Simulation summary

r2SCAN run on hexagonal Au₂Pt₃Mg₃B [P-62m, #189], (21-31) slab finished: γ_surf = 1.29 J m-2
PBEsol run on tetragonal Al₂Co₃Sc₃Te [P4/nmm, #129] finished: D_calc = 5.46 g cm⁻³, E_hull (compound itself excluded from the hull) = 48 meV/atom, DOS at the Fermi level = 0.56 per eV per atom
HSE06 run on tetragonal W₁₁OsO₃₆ [P4mm, #99] finished: average volume per atom = 13.8 A^3/atom
r2SCAN+rVV10 run on orthorhombic AlLi₂CsAs₂ [Ibam, #72] finished: magnetic moment per atom = 0.00 μ_B/atom
r2SCAN run on monoclinic TiO₂ (titania) [C2/m, #12], (110) slab, on: cation finished: cation-site H₂O adsorption energy = -0.90 eV, cation-site NH₃ adsorption energy = -1.17 eV, H₂O adsorption energy minus NH₃ adsorption energy on a metal/metalloid cation = 0.27 eV
G0W0@r2SCAN run on hexagonal W₃Zn₂O₈ [P6₃mc, #186], start: r²SCAN finished: min. Eg^dir (G0W0, r2SCAN start) = 3.27 eV, Eg,dir − Eg (G0W0 on r2SCAN) = 0.07 eV
r2SCAN run on tetragonal Sr₄TlO₅ [I4/m, #87] finished: equilibrium crystal shape (ECS) elongation = 1, Wulff shape flatness = 1.12, fractional area of the dominant set of symmetry-equivalent faces on the Wulff polyhedron = 56 %, area-weighted mean surface energy from the Wulff construction = 0.52 J m-2, formation energy ΔEf for a 5 nm crystallite = -2.426 eV per atom, ECS sphericity = 0.82
HSE06 run on monoclinic BiAl₇Ga₇CuAs₁₆ [C2, #5] finished: average volume per atom = 23.3 A^3/atom
r2SCAN run on hexagonal Ir₃Ru₂B₃ [P-6m2, #187], (20-21) slab finished: γ_surf = 2.48 J m-2
HSEsol run on triclinic GaIn₁₆Ba₂₄P₃₁ [P1, #1] finished: magnetic moment per atom = 0.00 μ_B/atom
HSE06 run on rhombohedral MoY₆H₆O₆ [R-3, #148] finished: calculated smallest direct band-gap energy Eg,dir = 1.32 eV
r2SCAN run on trigonal HfNa₂TeO₆ [P-31c, #163] finished: E_form = -2.24 eV per atom
r2SCAN+D4 run on rhombohedral Mo₆TiS₁₄Cl₁₂ [R-3m, #166] finished: average volume per atom = 24.3 A^3/atom
r2SCAN run on trigonal Y₂Ca₆O₉ [P-3m1, #164] finished: average volume per atom = 13.9 A^3/atom
DD-r2SCANH with spin-orbit coupling run on Zn2TiO4 [R-3] finished: offset of the lowest direct gap above the band gap computed with DD-r²SCANH = 0.00 eV
r2SCAN run on G-phase Al₁₂Mn finished: average volume per atom = 15.9 A^3/atom